Simulation summary

Within RPBE//r2SCAN+rVV10, the reaction Si2Cl6 → Si(SiCl3)Cl2* + Cl* on clean TiN(100) (in-plane cell area 1.16 nm²) (remark: r2SCAN+rVV10 missed its lab check on barriers; a lower path may exist; an unconfirmed saddle) is found to have a transition-state level, with the zero of energy at the separated reactants of -0.27 eV.